Computed values

When TiPt$_3$ on top of AlGaN$_2$(0001) is calculated with r2SCAN with HSE06 band edges (remark: this method failed its lab check), the n-type Schottky barrier is 1.28 eV and the p-type Schottky barrier is 2.90 eV.

We ran DFT-r2SCAN on the amorphous-SiO$_2$/mostly crystalline HfO$_2$ interface with an oxide layer of V and Y in a 50:50 ratio (remark: a learned potential made the glass) and found that its threshold voltage shift ΔV$_{th}$ is -0.261 V, its increase in stack thickness is 3.122 Å and its energy per cation with respect to the bulk crystalline oxide is -0.210 eV.

We ran r2SCAN+rVV10 on Pt(001) bonded to corundum-type Al$_2$O$_3$(0001) and found that its interface spacing is 2.00 Å.

We ran r2SCAN+rVV10 on TiAl$_3$(101) (I4/mmm)/Y$_2$SiO$_5$(11-1) (C2/c) and found that its d$_{min}$ (film–substrate) is 1.77 Å and its dipole-induced potential shift at the interface is 1.91 eV.

When a bilayer with MoTe$_2$ on top of CdPSe$_3$ is calculated with HSE06 with r2SCAN's spin-orbit shift, the theoretical energy gap of CdPSe$_3$ is 2.368 eV and the theoretical energy gap of MoTe$_2$ is 1.367 eV.

We ran DFT-r2SCAN on Pt3Ir on amorphous HfO2 (remark: a learned potential made the glass) and found that its Φ$_m$ of the separated electrode is 5.299 eV and its work of adhesion W$_{ad}$ for rigid separation is 1.527 J/m².

We ran HSE06 + spin-orbit coupling on a ZnO/Zn$_{0.6875}$Mg$_{0.3125}$O heterostructure, coherently strained to (10−10)-oriented ZnO and found that its band offset CBM(Mg$_{0.3125}$Zn$_{0.6875}$O) − CBM(ZnO) is 0.350 eV, its theoretical energy gap of ZnO is 2.471 eV and its theoretical energy gap of Zn0.6875Mg0.3125O is 3.125 eV.

When La$_2$SiO$_5$(100) (P2$_1$/c)/Nb$_2$O$_5$(111) (C2/c) is calculated with r2SCAN+rVV10, the work of separation is 1.43 J/m², the d$_{min}$ (film–substrate) is 2.02 Å and the dipole-induced potential shift at the interface is -1.44 eV.

We ran r2SCAN+rVV10 on ZnWO$_4$(010) (P2/c)/FeBO$_3$(10-11) (R-3c) and found that its work of separation is 0.96 J/m², its d$_{min}$ (film–substrate) is 1.86 Å and its dipole-induced potential shift at the interface is -0.10 eV.

When single-layer MoSSe (S side down) on a NbC(100) electrode is calculated with r2SCAN+rVV10 with HSE06 band edges (remark: this method failed a lab check: a barrier's change between two contacts, against spectra), the n-type Schottky barrier is 0.191 eV and the p-type Schottky barrier is 1.756 eV.

When Mg in Ni at 600 K is calculated with DFT-r2SCAN, the grain-boundary segregation free energy ΔG$_{seg}$ is -0.566 eV, the segregation energy at the most favourable site is -0.675 eV and the lattice volume expansion per solute atom is 4.361 Å³.

We ran r2SCAN+rVV10 with HSE06 band edges on the NiF$_2$(101) (P4$_2$/mnm)/MoS$_2$(0001) (P6$_3$/mmc) heterojunction and found that its band offset VBM(NiF$_2$) − VBM(MoS$_2$) is -2.56 eV and its band offset CBM(NiF$_2$) − CBM(MoS$_2$) is 1.99 eV.